Computed values

- TiSi7C8 (space group P3m1, #156), under biaxial strain of -4.5% in the (0001) plane, other dimensions fixed: GFN1-xTB (tight binding) energy relative to the unstrained structure 79.50 meV per atom, mean in-plane stress σ∥ (positive = tensile) -27.48 GPa